DFT results

DFT (PBEsol) run on AuAlS2 in I-42d finished: formation energy = -0.61 eV per atom
evGW@r²SCAN run on BiPTe2IBr in Pm finished: computed band gap = 1.04 eV
r2SCAN meta-GGA run on CGe5Si2 in P3m1 finished: density = 4.615 g/cm³, mean distance to the nearest neighbour = 2.250 Å, lattice constant a = 3.791 Å, lattice constant c = 12.47 Å, mean distance from the C site to its 4 nearest neighbours = 2.196 Å
DFT (PBEsol) run on ZnTl2Se4 in I-4 finished: formation energy = -0.30 eV per atom